DFT results

With LAK on r2SCAN geometries, we obtain for an O atom (bonded to 2 In and 2 Zn; 3.58 Å from the defect) at interstitial H (charge -1; as a hydroxyl; nearest metals Ga at 2.3 Å, Zn at 2.3 Å, Zn at 2.6 Å, Zn at 2.7 Å and Zn at 2.8 Å) in amorphous In-Ga-Zn-O (In:Ga:Zn = 1:3:6) (remark: such values missed their lab check; a learned potential made the glass; metals trap two of the electrons, and in HSE06 such forms are almost never as stable as charge +1) a C_Q(¹⁷O) of -2.12 MHz.
With HSE06 on r2SCAN geometries, we obtain for an O atom (bonded to 3 In and 1 Ga at 2.02 to 2.36 Å) in amorphous In-Ga oxide (In:Ga = 3:1) (defect-free, quenched sample 8) (remark: such values missed their lab check; a learned potential made the glass) a C_Q(¹⁷O) of 2.10 MHz.
Calculations on an O atom (bonded to 2 Ga and 1 Zn; 2.55 Å from the defect) at interstitial H (charge +1; as a hydroxyl; nearest metals Ga at 2.4 Å, Zn at 2.7 Å, Ga at 2.8 Å, Zn at 2.8 Å and Ga at 3.4 Å) in amorphous ternary oxide containing gallium and zinc in a mole ratio of 1 to 1 with HSE06 on r2SCAN geometries (remark: such values missed their lab check; a learned potential made the glass) yield a C_Q(¹⁷O) of 4.65 MHz.
Calculations on an O atom (bonded to 3 Ga; 3.10 Å from the defect) at interstitial H (charge -1; as a hydroxyl; nearest metals Ga at 2.4 Å, Zn at 2.5 Å, Zn at 3.1 Å, Ga at 3.1 Å and Zn at 3.2 Å) in amorphous Ga-Zn oxide (Ga:Zn = 2:1) with DFT-r2SCAN (remark: such values missed their lab check; a learned potential made the glass; it may ionize in a larger cell; metals trap two of the electrons) yield a C_Q(¹⁷O) of 6.82 MHz and an electric-field-gradient (EFG) asymmetry η of 0.24.
Calculations on an O atom (bonded to 1 In and 2 Zn; 3.01 Å from the defect) at an O vacancy holding one H (charge +1; as H on metal; the missing O was bonded to 1 In, 1 Ga and 2 Zn; nearest metals Ga at 1.8 Å, Zn at 2.0 Å, In at 2.5 Å, Zn at 2.6 Å and Ga at 3.2 Å) in amorphous In-Ga-Zn-O (In:Ga:Zn = 1:1:4) with LAK on r2SCAN geometries (remark: such values missed their lab check; a learned potential made the glass) yield a C_Q(¹⁷O) of 5.11 MHz.
Calculations on an O atom (bonded to 2 In and 1 Ga; 2.84 Å from the defect) at an O vacancy holding two H (charge 0; as two H on metals; the missing O was bonded to 2 In and 1 Ga; nearest metals Ga at 2.0 Å, In at 2.0 Å, In at 2.2 Å, Ga at 3.2 Å and Ga at 3.4 Å) in amorphous In-Ga-Zn-O (In:Ga:Zn = 3:2:1) with HSE06 on r2SCAN geometries (remark: such values missed their lab check; a learned potential made the glass) yield a C_Q(¹⁷O) of 4.89 MHz.
Calculations on an O atom (bonded to 4 In at 2.07 to 2.30 Å) in amorphous In-Zn oxide (In:Zn = 2:1) (defect-free, quenched sample 3) with DFT-r2SCAN (remark: such values missed their lab check; a learned potential made the glass) yield a C_Q(¹⁷O) of -2.69 MHz and an electric-field-gradient (EFG) asymmetry η of 0.59.
With DFT-r2SCAN, we obtain for an O atom (bonded to 1 Ga and 2 Zn; 3.11 Å from the defect) at interstitial H (charge -1; as H on metal; nearest metals Ga at 1.7 Å, Zn at 1.7 Å, Zn at 2.7 Å, Ga at 3.3 Å and Ga at 3.3 Å) in amorphous InGaZnO4 (remark: such values missed their lab check; a learned potential made the glass; usually not the lowest form at this charge; includes a lasting rearrangement of the glass) a C_Q(¹⁷O) of 5.25 MHz and an electric-field-gradient (EFG) asymmetry η of 0.40.
Calculations on an O atom (bonded to 3 In; to 4 In without the defect; 3.04 Å from the defect) at interstitial H (charge -1; as H on metal; nearest metals In at 1.9 Å, In at 2.1 Å, In at 2.9 Å, In at 3.3 Å and In at 3.4 Å) in a-In₂O₃ with LAK on r2SCAN geometries (remark: such values missed their lab check; a learned potential made the glass; usually not the lowest form at this charge) yield a C_Q(¹⁷O) of -3.20 MHz.
Calculations on an O atom (bonded to 1 In and 2 Ga; 1.77 Å from the defect) at interstitial H (charge +1; as a hydroxyl; nearest metals Ga at 2.3 Å, Ga at 2.5 Å, Ga at 2.6 Å, Ga at 2.7 Å and Ga at 2.9 Å) in amorphous ternary oxide containing indium and gallium in a mole ratio of 1 to 5 with LAK on r2SCAN geometries (remark: such values missed their lab check; a learned potential made the glass) yield a C_Q(¹⁷O) of 3.82 MHz.
Calculations on an O atom (bonded to 2 Ga and 1 Zn; 2.27 Å from the defect) at an O vacancy holding one H (charge +1; as H on metal; the missing O was bonded to 3 Ga; nearest metals Ga at 1.8 Å, Ga at 1.8 Å, Ga at 2.0 Å, Zn at 2.9 Å and Ga at 3.0 Å) in amorphous ternary oxide containing gallium and zinc in a mole ratio of 5 to 1 with HSE06 on r2SCAN geometries (remark: such values missed their lab check; a learned potential made the glass) yield a C_Q(¹⁷O) of 5.20 MHz.
With LAK on r2SCAN geometries, we obtain for an O atom (bonded to 4 In; to 3 In without the defect; 3.23 Å from the defect) at interstitial H (charge -1; as a hydroxyl; nearest metals In at 2.6 Å, In at 3.0 Å, In at 3.0 Å, In at 3.3 Å and In at 3.3 Å) in amorphous ternary oxide containing indium and zinc in a mole ratio of 5 to 1 (remark: such values missed their lab check; a learned potential made the glass; the structure isn't a minimum in HSE06; it may ionize in a larger cell; metals trap two of the electrons, and in HSE06 such forms are almost never as stable as charge +1; includes a lasting rearrangement of the glass) a C_Q(¹⁷O) of -3.04 MHz.
With DFT-r2SCAN, we obtain for an O atom (bonded to 1 Ga and 3 Zn at 1.97 to 2.00 Å) in amorphous ternary oxide containing gallium and zinc in a mole ratio of 1 to 5 (defect-free, melt-quenched sample 6) (remark: such values missed their lab check; a learned potential made the glass; the sign means little, as η is near 1) a C_Q(¹⁷O) of 2.87 MHz and an electric-field-gradient (EFG) asymmetry η of 0.95.
Calculations on an O atom (bonded to 3 In; 3.07 Å from the defect) at an O vacancy holding one H (charge -1; as H on metal; the missing O was bonded to 2 In and 1 Ga; nearest metals In at 2.0 Å, Ga at 2.2 Å, In at 2.3 Å, In at 3.4 Å and Ga at 3.6 Å) in amorphous In-Ga-Zn oxide (In:Ga:Zn = 3:1:1) with DFT-r2SCAN (remark: such values missed their lab check; a learned potential made the glass; metals trap two of the electrons, and in HSE06 such forms are almost never as stable as charge +1) yield a C_Q(¹⁷O) of 4.41 MHz and an electric-field-gradient (EFG) asymmetry η of 0.21.
Calculations on an O atom (bonded to 4 In; 3.20 Å from the defect) at an O vacancy (charge +2; the missing O was bonded to 3 In and 1 Zn; nearest metals Zn at 2.1 Å, In at 2.2 Å, In at 2.4 Å, In at 2.6 Å and In at 3.5 Å) in amorphous In-Ga-Zn-O (In:Ga:Zn = 2:1:3) with DFT-r2SCAN (remark: such values missed their lab check; a learned potential made the glass; includes a lasting rearrangement of the glass) yield a C_Q(¹⁷O) of -2.45 MHz and an electric-field-gradient (EFG) asymmetry η of 0.48.
With HSE06 on r2SCAN geometries, we obtain for an O atom (bonded to 1 In and 3 Zn; to 2 In and 2 Zn without the defect; 2.64 Å from the defect) at interstitial H (charge -1; as a hydroxyl; nearest metals Zn at 2.2 Å, Zn at 2.4 Å, Zn at 2.5 Å, In at 2.7 Å and In at 2.7 Å) in amorphous In-Zn oxide (In:Zn = 1:2) (remark: such values missed their lab check; a learned potential made the glass; metals trap two of the electrons, and in HSE06 such forms are almost never as stable as charge +1; includes a lasting rearrangement of the glass) a C_Q(¹⁷O) of 3.33 MHz.
With LAK on r2SCAN geometries, we obtain for an O atom (bonded to 1 In and 1 Ga; 2.70 Å from the defect) at interstitial H (charge -1; as a hydroxyl; nearest metals Ga at 2.4 Å, Ga at 2.5 Å, Ga at 2.6 Å, Ga at 2.6 Å and In at 2.8 Å) in amorphous In-Ga oxide (In:Ga = 1:2) (remark: such values missed their lab check; a learned potential made the glass; metals trap two of the electrons, and in HSE06 such forms are almost never as stable as charge +1; includes a lasting rearrangement of the glass) a C_Q(¹⁷O) of -6.58 MHz.
With DFT-r2SCAN, we obtain for an O atom (bonded to 1 In, 1 Ga and 2 Zn; 3.40 Å from the defect) at interstitial H (charge -1; as H on metal; nearest metals In at 1.8 Å, In at 1.9 Å, Zn at 2.7 Å, Zn at 3.0 Å and In at 3.2 Å) in amorphous In-Ga-Zn-O (In:Ga:Zn = 2:1:1) (remark: such values missed their lab check; a learned potential made the glass; usually not the lowest form at this charge) a C_Q(¹⁷O) of 3.70 MHz and an electric-field-gradient (EFG) asymmetry η of 0.74.
Calculations on an O atom (bonded to 1 Ga and 2 Zn; 3.04 Å from the defect) at an O vacancy (charge 0; the missing O was bonded to 1 Ga and 2 Zn; nearest metals Zn at 1.6 Å, Zn at 1.6 Å, Ga at 1.6 Å, Zn at 3.3 Å and Zn at 3.4 Å) in amorphous ternary oxide containing gallium and zinc in a mole ratio of 1 to 2 with LAK on r2SCAN geometries (remark: such values missed their lab check; a learned potential made the glass; the sign means little, as η is near 1) yield a C_Q(¹⁷O) of 4.70 MHz.
With DFT-r2SCAN, we obtain for an O atom (bonded to 3 In and 1 Zn at 2.01 to 2.26 Å) in amorphous In-Ga-Zn-O (In:Ga:Zn = 2:3:1) (defect-free, melt-quenched sample 3) (remark: such values missed their lab check; a learned potential made the glass) a C_Q(¹⁷O) of -1.76 MHz and an electric-field-gradient (EFG) asymmetry η of 0.78.
Calculations on an O atom (bonded to 2 In and 2 Ga at 1.94 to 2.11 Å) in amorphous In-Ga-Zn-O (In:Ga:Zn = 1:2:1) (defect-free, melt-quenched sample 8) with HSE06 on r2SCAN geometries (remark: such values missed their lab check; a learned potential made the glass) yield a C_Q(¹⁷O) of -1.30 MHz.
Calculations on an O atom (bonded to 2 In and 1 Ga; to 3 In and 1 Ga without the defect; 2.90 Å from the defect) at an O vacancy (charge 0; the missing O was bonded to 2 In and 1 Ga; nearest metals In at 1.7 Å, In at 1.9 Å, Ga at 2.0 Å, In at 3.6 Å and In at 3.8 Å) in amorphous ternary oxide containing indium and gallium in a mole ratio of 2 to 1 with HSE06 on r2SCAN geometries (remark: such values missed their lab check; a learned potential made the glass) yield a C_Q(¹⁷O) of 3.58 MHz.
Calculations on an O atom (bonded to 3 In and 1 Zn; 2.91 Å from the defect) at interstitial H (charge +1; as a hydroxyl; nearest metals In at 2.6 Å, Zn at 2.7 Å, In at 2.7 Å, Ga at 2.7 Å and In at 3.0 Å) in amorphous In-Ga-Zn-O (In:Ga:Zn = 2:1:2) with HSE06 on r2SCAN geometries (remark: such values missed their lab check; a learned potential made the glass) yield a C_Q(¹⁷O) of 2.32 MHz.
Calculations on an O atom (bonded to 3 In; to 4 In without the defect; 2.93 Å from the defect) at an O vacancy with one H 3.2 Å away (charge -1; as H on metal; the missing O was bonded to 2 In, 1 Ga and 1 Zn; the metals nearest to the vacant site are Ga at 1.5 Å, In at 1.9 Å, In at 2.1 Å, Ga at 3.7 Å and In at 3.8 Å) in amorphous In-Ga-Zn-O (In:Ga:Zn = 4:1:1) with HSE06 on r2SCAN geometries (remark: such values missed their lab check; a learned potential made the glass; it may ionize in a larger cell; metals trap two of the electrons, and in HSE06 such forms are almost never as stable as charge +1; includes a lasting rearrangement of the glass) yield a C_Q(¹⁷O) of 2.91 MHz.